At the r²SCAN level, CrNi4Zr in F-43m, no. 216 shows a volume of 13 Å³ per atom.
According to r²SCAN, IrLaNa2O6 in P2_1/c, no. 14 has a volume of 13 Å³ per atom.
According to r²SCAN, ScRh3B2 in P6/mmm has a volume of 13 Å³ per atom.
According to r²SCAN, Ga6InSn in Amm2, no. 38 has a volume of 21 Å³ per atom.